Computed values

With DFT (r2SCAN), we obtain for tetragonal CCaGe (P4/nmm) a ρλ along the c-axis of 38.85 10⁻¹⁶ Ω m². Calculations on tetragonal AsGaTi (P4/nmm) with DFT (r2SCAN) yield a ρλ along the c-axis of 11.42 10⁻¹⁶ Ω m². With DFT (r2SCAN), we obtain for tetragonal Ag3Pd (I4/mmm) a ρλ along the c-axis of 9.797 10⁻¹⁶ Ω m² and a ΔE relative to Pm-3m of 1.66 meV/atom. With DFT (r2SCAN), we obtain for rhombohedral Mo3NiTa2 (R-3m) a ρλ along the c-axis of 10.75 10⁻¹⁶ Ω m². With DFT-PBEsol, we obtain for rhombohedral C2NbTa2 (R-3m) (constrained to the NbV2C2 lattice) a ρλ along the c-axis of 8.771 10⁻¹⁶ Ω m². With DFT-PBEsol, we obtain for tetragonal Ag2CaSi2 (I4/mmm) a ρλ along the c-axis of 11.59 10⁻¹⁶ Ω m². With DFT (r2SCAN), we obtain for ScZn2 (P6/mmm) a ρλ along the c-axis of 6.778 10⁻¹⁶ Ω m². Calculations on ThCr2Si2-type SrCo2Si2 (I4/mmm) with DFT (r2SCAN) yield a ρλ along the c-axis of 17.36 10⁻¹⁶ Ω m². Calculations on tetragonal Ir2ZnZr (P4/mmm) with DFT (r2SCAN) yield a ρλ along the c-axis of 17.23 10⁻¹⁶ Ω m². With DFT-PBEsol, we obtain for hexagonal BaInNi (P-6m2) a ρλ along the c-axis of 18.11 10⁻¹⁶ Ω m². With DFT-PBEsol, we obtain for tetragonal HfNi2Si2 (I4/mmm) a ρλ along the c-axis of 7.138 10⁻¹⁶ Ω m². Calculations on trigonal Al2LaSi2Sr (P-3m1) with DFT-PBEsol yield a ρλ along the c-axis of 32.58 10⁻¹⁶ Ω m², a Poisson's ratio from the Hill-averaged bulk and shear moduli of 0.200, a vL (polycrystal) of 5.768 km/s, a transverse elastic wave velocity in the polycrystal of 3.533 km/s and a θD^el of 407.4 K. Calculations on tetragonal Au2Nb3 (I4/mmm) with DFT (r2SCAN) yield a ρλ along the c-axis of 17.44 10⁻¹⁶ Ω m². Calculations on tetragonal GaSiSrZn2 (I4mm) with DFT (r2SCAN) yield a ρλ along the c-axis of 29.43 10⁻¹⁶ Ω m². Calculations on CaAu2GaGe (I4mm) with DFT-PBEsol yield a ρλ along the c-axis of 12.18 10⁻¹⁶ Ω m². With DFT-PBEsol, we obtain for LuTiSi (P4/nmm) (on the lattice of LuTiGe) a ρλ along the c-axis of 38.91 10⁻¹⁶ Ω m².